Simulation summary

Crystal, Symmetry, System, Method, Remark, Result, experimental value
CaPt₆B₂, "P6/mmm, no. 191", "(101̄1) surface plane, 10.8 Å film", PBEsol, -, surface energy 1.85 J/m², -
Hf₃PtS₈, -, "neutral missing S atom (V_S) (site 2 of 4) in a sheet, 36-atom cell, from the pure elements", PBEsol, -, formation energy 2.63 eV, -
B2 ErZn, Pm-3m, "(110) surface, 9.9 Å film", MACE-MPA-0 (machine-learned potential), -, surface energy 1.02 J/m², -
Ca₃ZnAl₃Ge₂, "P6̄2m, no. 189", -, PBEsol, -, bulk modulus 61 GPa, -
Cd2HgO3, Imm2, -, HSE06, doubtful: it includes the strain energy of another functional's geometry, formation energy -0.72 eV per atom, -
Zr₄C₂PSe, "P6̄m2, no. 187", -, SevenNet-0 (machine-learned potential), -, volume 16.3 Å³ per atom, -
Co₂Pd, "P6̄2m, no. 189", "(101̄0) surface plane, 7.8 Å film", r2SCAN, -, density of states within about 0.2 eV of the Fermi level 0.706 states/eV per atom; spin polarisation near the Fermi level -67.88 %; largest spin moment on one atom 2.200 μB, -
RuPd₇, "Fm3̄m, no. 225", -, HSE06, -, density of states within about 0.4 eV of the Fermi level 1.099 states/eV per atom, -
MgPdGa, -, "(101̄0)-oriented film, about 8 Å thick (on the ordered crystal's own axes), with In for the outermost Ga", PBEsol, -, work function 4.24 eV, -
BaCaHgBi₂, "Cmc2₁, no. 36", -, HISS+SOC, -, calculated band gap 0.00 eV, -
LaZn₂GaAl, "Imm2, no. 44", "(010) surface plane, 10.5 Å film", r2SCAN, -, surface energy 1.29 J/m², -
Ca₈Bi₃AsO₂, "Amm2, no. 38", -, PBEsol, -, volume 25.1 Å³ per atom, -
TiGeO₄, "P2₁/c, no. 14", "(001) surface plane, 4.9 Å film", HSE06, -, ionization potential 8.16 eV, -
La₃Te₂S, "P3̄m1, no. 164", -, PBEsol, -, density of states within about 0.4 eV of the Fermi level 0.634 states/eV per atom, -
Ca₂Ir₂GaSi, "P4mm, no. 99", "Ca-site Mg (Mg_Ca) (8-fold site), 1 in 8", SOGGA, doubtful: it includes the strain energy of another functional's geometry, substitution energy 0.60 eV, -
La4CuO7, C2/m, "Hf substituting for La (8-fold site), 25% Hf", r²SCAN+SOC, -, density of states within about 0.4 eV of the Fermi level 0.000 states/eV per atom, -
Mg₅Y₆Bi, "Immm, no. 71", "neutral missing Y atom (V_Y) (next to 2 Bi, 6 Mg and 6 Y), 24-atom cell", HISS, -, density of states within about 0.4 eV of the Fermi level 0.644 states/eV per atom, -
MgRh₃In₂, "P3̄m1, no. 164", -, PET-OMat-S (machine-learned potential), -, volume 16.3 Å³ per atom, -
Ba₂MgF₆, -, "(100)-oriented film, about 8 Å thick (on the ordered crystal's own axes), with Cl for the outermost F", HISS, -, electron affinity 1.65 eV, -
Sc₂SbS, "R3m, no. 160", -, HSEsol, -, density of states within about 0.4 eV of the Fermi level 0.463 states/eV per atom, -
Pd₃Pt₃CoAl₂, "Cm, no. 8", -, EAM (force field), doubtful: it relaxed to a cell whose proportions differ from the given one's by over 8%, volume 14.5 Å³ per atom, -
Zr₂FePd, "P4/mmm, no. 123", -, PBEsol, -, density of states within about 0.2 eV of the Fermi level 0.872 states/eV per atom; mean Fermi velocity 4.162 10⁵ m/s; spin polarisation near the Fermi level 9.87 %; largest spin moment on one atom 1.144 μB, -
Au3Ag8, C2/m, "(100) surface, 13.1 Å film", r²SCAN+SOC, doubtful: it includes the strain energy of another functional's geometry, surface energy 1.12 J/m², -
La₆Sn₂NO, "Fm3̄m, no. 225", "N-site As (As_N), 1 in 4", r²SCAN+SOC, -, density of states within about 0.4 eV of the Fermi level 0.785 states/eV per atom, -
hexagonal lanthana, "P3̄m1, no. 164", "(101̄1) surface plane, 11.8 Å film", PBEsol, -, surface energy 1.25 J/m², -
HfZr₇C₄N, "R3m, no. 160", -, r2SCAN, -, calculated band gap 0.00 eV, -
B20 PdAl, -, "Pd-site Ge (Ge_Pd), 1 in 16", N12, -, density of states within about 0.4 eV of the Fermi level 0.216 states/eV per atom, -
juangodoyite Na₂CuC₂O₆, -, "Na-site Pb (Pb_Na), 1 in 8", r²SCAN+rVV10, -, net spin moment of the cell 3 μB; largest spin moment on one atom 0.619 μB, -
Mg2TeSO8, P-4m2, -, HSE06, -, onset of strong absorption (10 per μm) 6.359 eV; reflectance at 589 nm 2.694 %; refractive index at 589 nm 1.393; extinction coefficient at 589 nm 0.000; refractive index at 193 nm 1.712; extinction coefficient at 193 nm 0.206, -
MgAl2O4 spinel, Fd-3m, "Ti substituting for Al, 1 in 16", r2SCAN, doubtful, substitution energy 1.23 eV, -
Ta₂PtPd₄, "C2/m, no. 12", "(100) surface plane, 13.3 Å film", SOGGA, -, calculated band gap 0.00 eV, -
PtS₂ (platinum(IV) sulfide), "Fd3̄m, no. 227", -, WC, -, calculated widest gap near the Fermi level 1.266 eV; calculated gap between filled and empty levels 1.266 eV, PtS2 (P-3m1): band gap = 0.95 eV (layer-type structure)